Computed values

bare W(110), surface W atom (bonded to 10 W, and to N and Ta of the adsorbate; 0.2 Å above the adsorbate-free surface's top heavy atom; one of 2 alike) beside intact adsorbed Ta(NMe2)5, coverage 0.88 per nm² by r2SCAN+rVV10 (remark: partly dissociated, with a bond stretched by over 18%; at best metastable, as a reacted form is lower) → minimum bond distance r_min(W–W) 2.71 Å, length of the longest tungsten–tungsten bond 3.26 Å, W(surface)-N(adsorbate) bond distance 2.26 Å, W(surface)-Ta(adsorbate) bond distance 2.93 Å